Task: estimate the HSEsol result for the (100) surface of ScCoNiGe2 (I-4m2) (3.8 Å film) (remark: doubtful).
Answer: largest spin moment on one atom 1.828 μB

Task: estimate the r2SCAN result for Ir substituting for Rh in LiRhF6 (R-3) (1 in 4).
Answer: lattice constant a 4.915 Å, lattice constant c 13.49 Å, mean distance from the doped site to its 6 nearest neighbours 1.883 Å and change in volume per atom 1.008 %

Q: What does HSE06 give for Na2OsRuF12 (No. 5) (remark: doubtful: it includes the strain energy of another functional's geometry)?
A: The energy of mixing from NaRuF6 and NaOsF6 in the P312 structure is 0.049 meV/atom.

Q: What does PBEsol+D3 give for the (100) surface of K4AgCl5 (No. 79) (9.5 Å thick film)?
A: The electron affinity is 1.71 eV.

Q: What does LDA (VWN) give for Hg_{Au} in AuIn2 (No. 225) (1-in-8 replacement)?
A: The density of states within about 0.4 eV of the Fermi level is 0.328 states/eV per atom.

Q: What does LDA+U give for Mg3Ni5O8 (No. 166) (remark: not the ground state)?
A: The largest spin moment on one atom is 1.721 μB.

Q: What does PBEsol give for the (010) surface of Mo3GeSi5 (Imm2) (9.6 Å film)?
A: The work function is 4.77 eV.

Q: What does OFR2 give for a neutral Zr-on-Mg antisite in MgZr3N (Cmcm) (30-atom cell, from the pure elements) (remark: doubtful: it includes the strain energy of another functional's geometry)?
A: The defect formation energy is 0.21 eV.

Task: estimate the optB88-vdW result for In3Ga2As2Sb3 (No. 119) (remark: doubtful: it includes the strain energy of another functional's geometry).
Answer: energy of formation -0.13 eV per atom

Q: What does HSE06 give for the (001) surface of Mn5Co6Si (No. 71) (5.9 Å thick film)?
A: The density of states within about 0.2 eV of the Fermi level is 0.177 states/eV per atom, the spin polarisation near the Fermi level is 37.12 % and the largest spin moment on one atom is 3.981 μB.

Q: What does rev-vdW-DF2 give for HgHI (No. 1)?
A: The energy of formation is -0.26 eV per atom.

Q: What does LDA give for the (110) surface of CaBi (No. 123) (13.1 Å thick film)?
A: The density of states within about 0.2 eV of the Fermi level is 0.491 states/eV per atom.

Task: estimate the r2SCAN result for LaScHfPt2 (No. 22).
Answer: volume 22.9 Å³ per atom

Task: estimate the r2SCAN result for YNiGa2 (No. 63).
Answer: density of states within about 0.2 eV of the Fermi level 0.365 states/eV per atom

Q: What does r2SCAN give for Ta5NbMo6 (No. 71)?
A: The density of states within about 0.4 eV of the Fermi level is 0.727 states/eV per atom.

Task: estimate the GAM result for a two-dimensional (2D) nanosheet of ordered InSe0.75S0.25.
Answer: calculated band gap 1.69 eV